Simulation summary

Si(100)-(2×1), with one H on each dimer atom, band of the bend of CH bonded to two C and Hf (the 5th highest in wavenumber of 6 such; 2 modes per cell) at the reacting site after the step Si-H* + HfCp(NMe2)3 → Si-Hf(C5H5)(NMe2)2* + HNMe2, 1.2 nm² cell / DFT (PBEsol) (remark: the product may have lower forms) / mean harmonic wavenumber weighted by IR intensity: 875 cm^-1